DFT results

face-centered cubic platinum, (1 1 0) surface, 4.2 Å film by PBEsol => density of states N(E) averaged over approximately EF ± 0.2 eV 2.684 states/eV per atom